First-principles data

1. a free-standing (100) film of 6 cation layers cut from antipolar orthorhombic (Pbca) ZrO2, indexed on a 10.1 × 5.3 × 5.1 Å cell, with 4 H2O taken up on each face per 27 Å² cell: LDA on r2SCAN+rVV10 geometries (remark: not checked against measurements) E − E_ref (ref.: bulk monoclinic P21/c with isolated H2O at 0 K) -465.0 meV per cation, polymorph energy of the bulk from which the slab was cut, measured from the monoclinic (P21/c) bulk 26.4 meV per cation
2. free-standing (101) slab of tetragonal (P42/nmc) HfO2 with 5 cation layers, 6 adsorbed H2O per face per 45 Å² surface unit cell, indices based on a 3.6 × 3.6 × 5.2 Å unit cell: r2SCAN+rVV10 (remark: not checked against measurements) E − E_ref (ref.: bulk monoclinic P21/c with isolated H2O at 0 K) -112.8 meV per cation, polymorph energy of the bulk from which the slab was cut, measured from the monoclinic (P21/c) bulk 127.8 meV per cation